Simulation summary

When CoNi$_3$GaGe$_3$ in Pmn2$_1$ is calculated with r²SCAN, the heat of formation is -0.22 eV/atom. When Ba$_2$IrCu in R3m is calculated with optB86b-vdW, the heat of formation is -0.17 eV/atom.